Computed values

r2SCAN+rVV10 run on adsorbed SiH2I2 on a hydroxylated wurtzite ZnO(10-10) slab with 3.0 terminal OH, 3.0 bridging OH and 3.0 H2O per square nanometre, molecular adsorbate, areal density 0.75 nm⁻² (remark: at best metastable, as a reacted form is lower in r2SCAN+rVV10) finished: deformation energy of the surface = 1.52 eV, deformation energy of the adsorbate = 2.27 eV, interaction energy of the deformed adsorbate and surface = -5.14 eV, nonlocal dispersion term of the adsorption energy = -0.49 eV, zero-point energy change on adsorption = 0.04 eV, highest harmonic wavenumber of the adsorbate = 2310 cm-1
r2SCAN+rVV10 run on CO adsorbed on chlorinated rutile TiO2(110), with 2.6 terminal Cl and 2.6 bridging Cl per nm², coverage 0.87 per nm², intact finished: deformation energy of the surface = 0.07 eV, deformation energy of the adsorbate = 0.00 eV, interaction energy of the deformed adsorbate and surface = -0.69 eV, nonlocal dispersion term of the adsorption energy = -0.18 eV, zero-point energy change on adsorption = 0.06 eV, highest harmonic wavenumber of the adsorbate = 2227 cm-1
r2SCAN+rVV10 run on RuO4 adsorbed on the amorphous SiO2 surface carrying 4.1 OH per square nanometre, molecular adsorbate, areal density 0.69 nm⁻² (remark: one small patch, and a learned potential made the glass; the surface is metastable, as it has a lower form) finished: deformation energy of the surface = 0.02 eV, deformation energy of the adsorbate = 0.00 eV, interaction energy of the deformed adsorbate and surface = -0.66 eV, nonlocal dispersion term of the adsorption energy = -0.32 eV, zero-point energy change on adsorption = 0.02 eV, highest harmonic wavenumber of the adsorbate = 986 cm-1
r2SCAN+rVV10 run on TiBr4 adsorbed on hydroxylated α-Al2O3(0001), with 15.3 bridging OH per nm², coverage 0.73 per nm², intact finished: deformation energy of the surface = 1.79 eV, deformation energy of the adsorbate = 3.91 eV, interaction energy of the deformed adsorbate and surface = -7.21 eV, nonlocal dispersion term of the adsorption energy = -0.65 eV, zero-point energy change on adsorption = 0.01 eV, highest harmonic wavenumber of the adsorbate = 299 cm-1
r2SCAN+rVV10 run on AlCl3 on Si(111) whose top Si atoms each carry one CH3, molecular adsorbate, areal density 0.87 nm⁻² finished: deformation energy of the surface = 0.10 eV, deformation energy of the adsorbate = 0.27 eV, interaction energy of the deformed adsorbate and surface = -0.97 eV, nonlocal dispersion term of the adsorption energy = -0.28 eV, zero-point energy change on adsorption = 0.02 eV, highest harmonic wavenumber of the adsorbate = 577 cm-1
r2SCAN+rVV10 run on W(CO)6/m-HfO2(-111), hydroxylated (terminal OH: 2.3 nm⁻², bridging OH: 2.3 nm⁻², H2O: 2.3 nm⁻²), molecular adsorbate, areal density 0.76 nm⁻² finished: deformation energy of the surface = 0.06 eV, deformation energy of the adsorbate = 0.03 eV, interaction energy of the deformed adsorbate and surface = -0.77 eV, nonlocal dispersion term of the adsorption energy = -0.42 eV
r2SCAN+rVV10 run on C2H6 adsorbed on the clean GaN(10-10) surface, molecular adsorbate, areal density 1.01 nm⁻² finished: deformation energy of the surface = 0.01 eV, deformation energy of the adsorbate = 0.05 eV, interaction energy of the deformed adsorbate and surface = -0.48 eV, nonlocal dispersion term of the adsorption energy = -0.21 eV
r2SCAN+rVV10 run on AlMe2Cl adsorbed on Ru(0001), with a full layer of H in fcc hollows, molecular adsorbate, areal density 0.99 nm⁻² finished: deformation energy of the surface = 0.02 eV, deformation energy of the adsorbate = 0.08 eV, interaction energy of the deformed adsorbate and surface = -0.69 eV, nonlocal dispersion term of the adsorption energy = -0.42 eV
r2SCAN+rVV10 run on RuCp2 adsorbed on amorphous InGaZnO4 with 6.9 OH per nm², molecular adsorbate, areal density 0.86 nm⁻² (remark: one small patch, and a learned potential made the glass; the surface is metastable, as it has a lower form) finished: deformation energy of the surface = 0.12 eV, deformation energy of the adsorbate = 0.03 eV, interaction energy of the deformed adsorbate and surface = -1.13 eV, nonlocal dispersion term of the adsorption energy = -0.51 eV
r2SCAN+rVV10 run on SiH2Cl2 adsorbed on Ge(100)-(2×1), with one Cl on each dimer atom, coverage 0.78 per nm², intact finished: deformation energy of the surface = 0.02 eV, deformation energy of the adsorbate = 0.00 eV, interaction energy of the deformed adsorbate and surface = -0.27 eV, nonlocal dispersion term of the adsorption energy = -0.19 eV, zero-point energy change on adsorption = 0.02 eV, highest harmonic wavenumber of the adsorbate = 2292 cm-1
r2SCAN+rVV10 run on SiMe4 adsorbed on Si0.5Ge0.5(100)-(2×1), with one H on each dimer atom, coverage 0.82 per nm², intact (remark: one random arrangement of the alloy) finished: deformation energy of the surface = 0.00 eV, deformation energy of the adsorbate = 0.00 eV, interaction energy of the deformed adsorbate and surface = -0.30 eV, nonlocal dispersion term of the adsorption energy = -0.25 eV
r2SCAN+rVV10 run on SiH3(NMe2) adsorbed on amorphous Si3N4 with 4.3 NH2 and 4.3 NH per nm², coverage 0.86 per nm², intact (remark: one small patch, and a learned potential made the glass; the surface is metastable, as it has a lower form) finished: deformation energy of the surface = 0.07 eV, deformation energy of the adsorbate = 0.11 eV, interaction energy of the deformed adsorbate and surface = -0.77 eV, nonlocal dispersion term of the adsorption energy = -0.34 eV